First-principles data

Compound; System; Theory; Remark; Result
BHOH* → BOH* + H* on Mo(111); -; RPBE//rev-vdW-DF2; not checked against measurements; energy of reaction with all species adsorbed separately -0.08 eV
elementary step CH3C(O)O* + O* → CH2C(O)O* + OH* on Ru(10-11); -; RPBE//rev-vdW-DF2; not checked against measurements; energy of reaction with all species adsorbed separately 1.07 eV
amorphous SiO2 with 4.1 Si-CH3 per nm²; etch step (*O)2Si(CH3)2 + HF(g) → (*O)SiF(CH3)2 + *OH (HF breaking the Si-O back bond), at the Si that starts bonded to O at 1.64, O at 1.65, C at 1.84 and C at 1.85 Å, whose 1.65 Å bond breaks, 1.45 nm² cell; HSE06-D3(BJ)//r2SCAN+rVV10 with a ωB97M-V cluster correction; "not checked against measurements; may include the release of crowding strain; one patch of a glass that a learned potential made; one site of one small amorphous model"; ΔE (separated reactants → product) -0.26 eV